crystal	space group	system	theory	remark	result
Si-I	-	substitutional indium atom neighboring nickel at an interstitial site, spin magnetic moments of 0 and 1 μB in charge states +1 and 0, respectively	HSE06	such values missed their lab check	emission width at 0 K (electron capture at charge +1) 0.12 eV
gaseous SbCl3(py)⁻	-	doublet, in loosely held pieces, anion of: trichloro(pyridine)antimony	ωB97X-D3(BJ)	-	Hirshfeld charge on the Sb atom 0.24 e; least positive Hirshfeld charge on one Cl atom -0.44 e; most positive Hirshfeld charge on one Cl atom -0.24 e; Hirshfeld spin population on the Sb atom 0.79; Hirshfeld spin population on each Cl atom 0.06
a single W adatom on two layers of pseudomorphic Pd on Ru(0001)	-	-	transition-state theory on RPBE	not checked against measurements; the added element's arrangement is assumed; the prefactor is assumed, and may be tenfold off	rate per path of exchange with a surface atom (25 °C) 9700 s⁻¹; rate per path of exchange with a surface atom (100 °C) 710000 s⁻¹; rate per path of exchange with a surface atom (250 °C) 1e+08 s⁻¹; rate per path of exchange with a surface atom (400 °C) 1.8e+09 s⁻¹
(-111) surface of monoclinic HfO2, hydroxylated with 2.3 terminal and 2.3 bridging OH per nm²	-	reaction O-H* + SiI4 → O-SiI3* + HI (first ligand exchange), slab area 1.31 nm² per cell	HSE06-D3(BJ)//r2SCAN+rVV10	not checked against measurements; the reference surface relaxed to a lower form; the surface rearranged as it relaxed	reaction energy (from the separated reactants to the separated products) -1.59 eV; reaction energy (from the separated reactants to the adsorbed products, before desorption) -2.25 eV; desorption energy of the gaseous product 0.66 eV
a-Ga-Zn-O (cation ratio Ga:Zn = 5:1)	-	Ga atom (bonded to 4 O; 2.48 Å from the defect) at interstitial H (charge +1; as a hydroxyl; nearest metals Ga at 2.3 Å, Ga at 2.5 Å, Zn at 2.6 Å, Ga at 2.6 Å and Zn at 3.1 Å)	r²SCAN	not checked against measurements; a learned potential made the glass; without the cell's charged background, about 0.2 eV higher per unit of positive charge; with the core hole its sign may differ	initial-state Ga 1s binding-energy shift (relative to its element's mean in the defect-free film) 0.01 eV; initial-state Ga 1s binding-energy shift (relative to the same atom without the defect) 0.11 eV
O interstitial near the interface of SiO2 on the (0001) and (000-1) faces of 4H-SiC, model 3	-	0.3 Å into the 4H-SiC from interface 1, the Si face, (0001), of 4H-SiC against SiO2, bonded to 2 Si at charge 0, bonded to 2 Si at charge -2	TASK	one site in one model; the defect moves or rebonds away from this site; its depth differs with its charge; the same calculation in HSE06 missed its lab check	effective correlation energy U (charge -1) -0.30 eV
TaAl3	I4/mmm	D022 structure, shear on (001) along [010] at a constant hydrostatic tension of 2 GPa, all other stress components relaxed, stress and strain measured from the hydrostatic state	r²SCAN	past the first instability in r2SCAN	true shear stress (at 21% shear strain) 17.1 GPa; true shear stress (at 24.5% shear strain) 18.1 GPa; true shear stress (at 28% shear strain) 18.6 GPa; true shear stress (at 29.7% shear strain) 18.6 GPa; true shear stress (at 31.5% shear strain) 18.6 GPa; true shear stress (at 33.2% shear strain) 18.3 GPa
Y/P co-substituted Pca2₁ Hf0.5Zr0.5O2 (Y on 3.12% of cation sites, P on 3.12% of cation sites)	-	fully relaxed Hf15Zr15YPO64 supercell, one special quasi-random structure	HSE06	not checked against measurements	mean optical permittivity 4.46
α-cristobalite SiO2(101) with a single-silanol density of 4.9 nm⁻²	-	band of the bend of OH bonded to Si (the higher in wavenumber of 2 such; one mode per cell) at the reacting site after the step O-H* + SiMe3(OMe) → O-SiMe2(OMe)* + CH4, supercell cross-section 1.6 nm²	rev-vdW-DF2	not checked against measurements; the product may have lower forms	infrared intensity (per cell, field normal to the surface) 4.3 km/mol
excess boron atom in a-WN	-	in one cell, at the most stable site, with nearby atoms N 1.45, N 1.47, N 1.48, W 2.50, W 2.69, W 2.82, W 2.92 Å away, without zero-point energy	r²SCAN	not checked against measurements; a most stable site has a host atom moved to another place, and a lower one may have been missed; a learned potential made the glass	solution energy at the most stable site (per atom, from α-rhombohedral B) -1.44 eV
Te-substituted BP (F-43m, 1.56% Te occupancy on the P site, 6.7×10²⁰ cm⁻³)	-	without spin-orbit coupling, periodic arrangement of neutral dopant atoms, undoped bulk r2SCAN cell dimensions	r²SCAN	the same calculation in HSE06 missed its lab check	optical effective mass (undoped host with as many electrons in rigid bands) 0.376 m_e; unscreened plasma energy (undoped host with as many electrons in rigid bands) 1.57 eV
reactant complex (RC) of the protolysis Ta(CH3)2Cl2I(g) + HI(g) → Ta(CH3)Cl2I2(g) + CH4(g)	-	spin multiplicity 1	r2SCAN-D4//ωB97X-D3(BJ)	not checked against measurements	enthalpy at 298 K relative to the separated reactants -7.2 kJ/mol
B2H6 on the clean wurtzite ZnO(10-10) surface	-	coverage 0.75 per nm², reacted: 1 of its B on 1 O, 1 of its H on 1 Zn, 1 of its B on 1 Zn, rearranged, and in the adsorbate 1 B-H bond opened	RPBE-D3//r2SCAN+rVV10	not checked against measurements; other products may be lower	reactive adsorption energy from the gas (negative if exothermic) -1.72 eV
Al(CH2CHCH2)Cl2/Ni2Al3(10-11) (Al-terminated)	-	-	rev-vdW-DF2	this method missed its lab check	adsorption energy (negative if bound) -2.80 eV; formation energy (against Al(s), CH4(g), HCl(g) and H2(g)) -1.55 eV
gaseous BH2(OSiMe3)	-	name: (trimethylsiloxy)borane	binary-encounter-Bethe (BEB) theory on G0W0 levels//ωB97X-D3(BJ)	not checked against measurements	electron-impact ionization rate coefficient (Maxwellian electrons, kT = 2 eV) 2.4e-16 m³/s; electron-impact ionization rate coefficient (Maxwellian electrons, kT = 3 eV) 2.5e-15 m³/s; electron-impact ionization rate coefficient (Maxwellian electrons, kT = 5 eV) 1.9e-14 m³/s; electron-impact ionization rate coefficient (Maxwellian electrons, kT = 10 eV) 1.1e-13 m³/s
wurtzite Al0.67Sc0.33N with Zn on 4.17% of the cation sites and O on 4.17% of the anion sites	-	σ = 0, Al30Sc16Zn2N46O2 SQS (one configuration), lowest path found for P reversal of 48 f.u., no constraint on the path	r2SCAN+rVV10	not checked against measurements	switching barrier 65.7 meV per formula unit
amorphous multicomponent oxide with In, Ga and Zn cations in a mole ratio of 2:3:1	-	O atom (bonded to 1 In and 2 Zn; 3.02 Å from the defect) at an O vacancy holding one H (charge -1; as H on metal; the missing O was bonded to 1 In, 1 Ga and 2 Zn; nearest metals Zn at 1.8 Å, Zn at 1.9 Å, Ga at 2.1 Å, In at 2.4 Å and In at 3.4 Å)	r²SCAN	not checked against measurements; a learned potential made the glass; metals trap two of the electrons, and in HSE06 such forms are almost never as stable as charge +1; without the cell's charged background, about 0.2 eV higher per unit of positive charge; with the core hole its sign may differ	initial-state O 1s binding-energy shift (relative to its element's mean in the defect-free film) -0.75 eV; initial-state O 1s binding-energy shift (relative to the same atom without the defect) -0.44 eV
amorphous multicomponent oxide with In, Ga and Zn cations in a mole ratio of 4:1:1	-	In atom (neighbours O at 2.10, 2.13, 2.14 and 2.15 Å; H at 1.85 Å; nearest metal In at 3.15 Å; 1.85 Å from the defect) at an O vacancy with one H 2.5 Å away (charge -1; as H on metal; the missing O was bonded to 4 In; the metals nearest to the vacant site are In at 1.9 Å, In at 2.0 Å, In at 2.0 Å, In at 2.4 Å and In at 3.7 Å)	LAK on r2SCAN geometries	such values missed their lab check, which had only other elements; a learned potential made the glass; the structure isn't a minimum in HSE06; it may ionize in a larger cell; metals trap two of the electrons, and in HSE06 such forms are almost never as stable as charge +1; includes a lasting rearrangement of the glass; the sign means little, as η is near 1	quadrupole coupling C_Q of ¹¹⁵In 235 MHz; field-gradient asymmetry η 0.93
fluorinated (0001) surface of α-Al2O3 with 15.3 bridging F per nm²	-	recoil ejection of F from the surface, one run with a 13.18 eV kick on the outermost F, 2-fold F-Al bonded to the surface, 50° from the outward normal at a random open azimuth, 1.37 nm² surface cell at 0 K	r2SCAN molecular dynamics	-	gain in potential energy (at 67.16 fs) 9.74 eV
amorphous InGaZnO4	-	H atom (neighbours In at 1.80 Å (which has 4 O), In at 2.30 Å (5 O); nearest O at 2.65 and 2.77 Å) at an O vacancy holding one H (charge 0; as H on metal; the missing O was bonded to 3 In; nearest metals In at 2.0 Å, In at 2.2 Å, In at 2.3 Å, Zn at 3.1 Å and In at 3.1 Å)	HSE06 on r2SCAN geometries	a learned potential made the glass; the structure isn't a minimum in HSE06; it may ionize in a larger cell; this form is never the stable one in HSE06	net s spin on the atom (in its PAW sphere) 0.018 electrons
substitutional chlorine impurity (Cl_O) in amorphous In-Ga-Zn-O of composition In:Ga:Zn = 5:1:6	-	site-averaged	r²SCAN	a learned potential made the glass; not checked against measurements; a lower hop is often missed; one hop doesn't show how mobile it is; the sites that gave a value needn't be typical	lowest single-hop barrier (charge +1, Cl moves to another place) 1.50 eV
a 5-atom Bi cluster on bare β-Si3N4(0001)	-	unreacted with the surface	PBEsol	the same calculation in r2SCAN+rVV10 missed its lab check; the surface is metastable, as it has a lower form	energy of the heaped or upright form less the flat-lying form 0.50 eV
bare Rh(111)	-	band of the antisymmetric C-H stretch of CH3 bonded to O (2 modes per cell) at the reacting site before the step OMe* → O* + CH3* (earlier: OMe is adsorbed alone), 1.0 nm² cell	r2SCAN+rVV10	-	mean length of the stretching bonds 1.093 Å; Cartesian force constant between the bond's two atoms (along the bond) 29.8 eV/Å²
2H-AlN	-	calcium replacing aluminum neighboring an aluminum-site vacancy, spin magnetic moments of 1 and 0 μB in charge states +1 and 0, respectively	HSE06	the same atoms are lower as another defect; such values missed their lab check	relaxation energy (charge +1, from the geometry of charge 0) 0.65 eV; Huang Rhys factor (charge +1, from the geometry of charge 0) 11; effective phonon energy (charge +1, along the +1/0 configuration coordinate) 47 meV; relaxation energy (charge 0, from the geometry of charge +1) 0.82 eV; Huang Rhys factor (charge 0, from the geometry of charge +1) 14; effective phonon energy (charge 0, along the +1/0 configuration coordinate) 51 meV